Computed values

r2SCAN predicts that Hf₅ZrCo₆ [Immm, #71] has a mean Bader basin volume (Hf) of 14.2 Å³, a mean Bader basin volume (Zr) of 14.0 Å³ and a mean Bader basin volume (Co) of 17.9 Å³.
r2SCAN predicts that NaLi₂Bi₃S₆ [C2/m, #12] has a mean Bader basin volume (Na) of 9.0 Å³, a mean Bader basin volume (Li) of 4.2 Å³, a mean Bader basin volume (Bi) of 21.5 Å³ and a mean Bader basin volume (S) of 31.1 Å³.
r2SCAN predicts that Ca₄IrSn₈ [Pmm2, #25] has a mean Bader basin volume (Ca) of 15.0 Å³, a mean Bader basin volume (Ir) of 28.1 Å³ and a mean Bader basin volume (Sn) of 32.4 Å³.
r2SCAN predicts that SrHfN₂ [P4/nmm, #129] has a mean Bader basin volume (Sr) of 18.8 Å³, a mean Bader basin volume (Hf) of 11.7 Å³ and a mean Bader basin volume (N) of 18.1 Å³.